Simulation summary

Vacancy-assisted diffusion of substitutional B on Ga sites in wurtzite gallium nitride (q=-3) was studied in RPA+ on r2SCAN's orbitals (remark: this method missed its lab check), where its 3D migration barrier equals 2.19 eV.
Within RPA+ on HSE06's orbitals, vanadium interstitial migration in monoclinic zirconia (q=+2, unpaired electrons: 3) (remark: this method missed its lab check) is found to have a migration energy Em parallel to [1 0 1] of 2.51 eV.
Ag migration by the interstitial mechanism in TiO2 (P42/mnm) (rutile, charge +1) was studied in r2SCAN, where its E_mig along [0 0 1] equals 0.48 eV and its upper bound on the 3D migration barrier equals 1.16 eV.
Within r2SCAN on a learned potential's paths, Ca interstitial migration in CsCl-type CaPd (Pm-3m, No. 221) (path: the easiest) is found to have a migration energy of 0.26 eV.
P migration by the interstitial mechanism in ZnS (zinc-blende, charge -1) was studied in r2SCAN (remark: this method missed its lab check), where its 3D migration barrier equals 0.83 eV.
Within HSE06 on a learned potential's paths, Mg interstitial migration in ordered MgTe0.2Se0.8 (I-4m2, No. 119) (ion charge: 2, path: the easiest) is found to have a migration energy of 0.22 eV.
Ga migration by the interstitial mechanism in HfSiO4 (I41/amd) (zircon-type, charge +1) was studied in r2SCAN, where its E_mig along [0 0 1] equals 0.13 eV and its upper bound on the 3D migration barrier equals 1.87 eV.
Within HSE06 on a learned potential's paths, O vacancy migration in NaCl-type strontium oxide (ion charge: -2, path: the easiest) is found to have a migration energy of 1.59 eV.